With hybrid DFT (HSE06), we obtain for NbAlCo4 [F-43m, No. 216] (remark: doubtful) a bulk modulus of 120 GPa.
Calculations on MoVC [I-42d] (on the lattice of TiVC) with HSE12s yield a density of states within about 0.4 eV of the Fermi level of 0.525 states/eV per atom.
Calculations on Sr2MnO3 [Immm, No. 71] (under uniaxial strain of -0.5% in the [010] direction) with SevenNet-0 (machine-learned potential) yield a lowest optical phonon at the zone centre (negative if imaginary) of 67.45 cm⁻¹.
Calculations on BaLaPd2P2 [P-3m1, No. 164] with DFT (r2SCAN) yield a density of states within about 0.2 eV of the Fermi level of 0.246 states/eV per atom, a Drude plasma energy (mean over directions) of 3.516 eV, a Drude plasma energy (in the basal plane) of 4.286 eV, a Drude plasma energy (along c) of 0.591 eV, a resistivity times mean free path, ρλ (mean over directions) of 27.15 10⁻¹⁶ Ω m² and a resistivity times mean free path, ρλ (in the basal plane) of 18.28 10⁻¹⁶ Ω m².
With r2SCAN-L, we obtain for Mg3SSe2 [P3m1, No. 156] a formation energy of -1.45 eV per atom.
Calculations on PrGaSe2 [Pm, No. 6] with hybrid DFT (HSE06) yield a largest spin moment on one atom of 1.914 μB.
With PET-MAD-S 1.6 (machine-learned potential), we obtain for Ti3WRu2 [P4/mmm, No. 123] an elastic constant C44 of 64.62 GPa, a Poisson's ratio (Hill average) of 0.299, a longitudinal speed of sound in a polycrystal of 5.311 km/s, a transverse speed of sound in a polycrystal of 2.842 km/s and an elastic Debye temperature of 383.2 K.
Calculations on LaTiZnGe2 [I-4m2, No. 119] with hybrid DFT (HSE06) yield a magnetic moment of 0.17 μB per atom.
With hybrid DFT (HSE06), we obtain for NbMo2 [Cmme] (remark: doubtful: it includes the strain energy of another functional's geometry) a formation energy of -0.04 eV per atom.
With SevenNet-l3i5 (machine-learned potential), we obtain for ScBi3S6 [R-3, No. 148] a volume of 26.7 Å³ per atom.
With DFT (PBEsol), we obtain for CaZrTiPt2 [I-4m2] a density of states within about 0.2 eV of the Fermi level of 0.575 states/eV per atom, a shear modulus (Hill average) of 37.76 GPa, a Young's modulus (Hill average) of 102.5 GPa, an elastic constant C11 of 179.1 GPa, an elastic constant C12 of 83.79 GPa and an elastic constant C13 of 96.82 GPa.
With TM, we obtain for Hf2ZrWN4 [Pmm2, No. 25] a theoretical band gap of 0.00 eV.
Calculations on HfZr2C3 [P3m1, No. 156] (-1.6% biaxial strain parallel to (0001)) with hybrid DFT (HSE06) yield a theoretical smallest direct gap of 0.864 eV, an energy relative to the unstrained cell of 6.813 meV/atom and a mean in-plane stress, positive in tension of -4.303 GPa.
With DFT (r2SCAN), we obtain for cadmium metastannate (CdSnO3) [P2_1/m, No. 11] (under uniaxial strain of -1.5% in the [010] direction) an energy relative to the unstrained cell of 1.945 meV/atom and a uniaxial stress, positive in tension of -2.798 GPa.
Calculations on Ge5C3 [Cm, No. 8] with DFT (PBEsol) yield a lowest optical phonon at the zone centre (negative if imaginary) of 77.23 cm⁻¹.
With BEEF-vdW, we obtain for Ru2AgCu3 [Amm2, No. 38] (at p = 6 GPa) a density of states within about 0.2 eV of the Fermi level of 1.210 states/eV per atom.
Calculations on wolframite-type GaTaO4 [P2/c] with hybrid DFT (HSE06) yield a theoretical smallest direct gap of 5.412 eV.
With DFT (LDA), we obtain for InGaTe [P3m1, No. 156] (under uniaxial strain of +2% in the [0001] direction) a theoretical band gap of 0.00 eV.
With DFT (r2SCAN), we obtain for HfAu3S4 [P-43m] a density of states within about 0.2 eV of the Fermi level of 0.875 states/eV per atom.
With PET-MAD-S 1.6 (machine-learned potential), we obtain for Mo2SiC [Imm2, No. 44] a shear modulus (Hill average) of 125.4 GPa, a Young's modulus (Hill average) of 327.4 GPa, a Poisson's ratio (Hill average) of 0.306, a longitudinal speed of sound in a polycrystal of 7.457 km/s, a transverse speed of sound in a polycrystal of 3.944 km/s and an elastic Debye temperature of 574.1 K.
With DFT (r2SCAN), we obtain for HgSnBiAs [I212121] a density of 7.567 g/cm³, a mean distance to the nearest neighbour of 2.729 Å, a lattice constant a of 6.301 Å, a lattice constant b of 6.496 Å, a lattice constant c of 12.94 Å and a mean distance from As to its 4 nearest neighbours of 2.677 Å.
Calculations on CuCoPd2As2 [P-4m2, No. 115] with DFT (PBEsol) (remark: without LO-TO splitting) yield a highest zone-center phonon of 250 cm⁻¹.
With BEEF-vdW, we obtain for YPt2Zn [I4/mmm, No. 139] (remark: without LO-TO splitting) a highest zone-center phonon of 205 cm⁻¹.
With hybrid DFT (HSE06), we obtain for Ba3SrAu2O4Br2 [Cm, No. 8] (lattice parameters set to Ba3SrAu2O4I2 values) a theoretical band gap of 3.65 eV.
With hybrid DFT (HSE06), we obtain for MgTiRhIn [F-43m, No. 216] a theoretical smallest direct gap of 1.662 eV and a hole mass (harmonic mean over directions) of 0.775 m_e.
Calculations on CdBi3N [Pm-3m, No. 221] with AM05 yield a formation energy of 0.50 eV per atom.
With DFT (r2SCAN), we obtain for ZnIn2S2Se2 [P1, No. 1] (at p = 2 GPa) a lowest optical phonon at the zone centre (negative if imaginary) of 73.58 cm⁻¹.
Calculations on Sc2AgP2O [C2/m] with DFT (r2SCAN) yield a theoretical band gap of 0.00 eV.
Calculations on Ba2CuZn [R3m, No. 160] (at p = 4.5 GPa) with DFT (r2SCAN) yield a volume of 27.7 Å³ per atom.
Calculations on TiPb2O6 [P-31m, No. 162] with DFT (PBEsol) (remark: doubtful) yield a mean electronic relative permittivity of 8.513 and a long-wavelength refractive index (mean over directions) of 2.918.
Calculations on Na2SiTeO6 [R3, No. 146] with hybrid DFT (HSE06) (remark: doubtful: it includes the strain energy of another functional's geometry) yield a formation energy of -1.84 eV per atom.
With GW (G0W0 from r2SCAN), we obtain for ZnHOF [Pmn2_1, No. 31] a theoretical band gap of 5.76 eV. Measurements on ZnHOF (Pna21) find an optical gap of 3.25 eV (298 K, indirect transition assumed in Tauc analysis, UV-Vis Tauc plot).